Computed values

PET-OMat-S (machine-learned potential) predicts that Ti8Ru3Ag (space group P4/mmm) has a bulk elastic modulus of 139 GPa.
DFT (r2SCAN) gives NiAl2 (space group Fm-3m) (on the lattice of PdAl2) a bulk elastic modulus of 64 GPa.